DFT results

Q: What does r²SCAN ΔSCF on r²SCAN+rVV10 geometries give for a C atom (in C11H10Co2O5; bonded to H, C and 2 Co) of the adsorbed product of the step CCTBA → CO* + C11H10Co2O5* (CCTBA dissociates at its Co-C bond) on bare Al(111) (coverage 0.91 per nm²) (remark: not checked against measurements; the product may have lower forms; a charge-transfer final state, so the main line may lie higher)?
A: The core-level C 1s binding-energy shift (relative to C bonded to H, C and 2 Co in gaseous CCTBA, after adding the adsorbate-free surface's work function) is -1.88 eV and the final-state (screening) part of the C 1s shift (relative to C bonded to H, C and 2 Co in gaseous CCTBA, after adding the adsorbate-free surface's work function) is -1.91 eV.

Task: estimate the RPBE//rev-vdW-DF2 result for CH3Br adsorbed on Si-terminated HfSi(210) (axes b < c < a) (remark: the same calculation in rev-vdW-DF2 missed its lab check).
Answer: adsorption energy (negative if bound) -0.31 eV and formation energy (against CH4(g), HBr(g) and H2(g)) 0.52 eV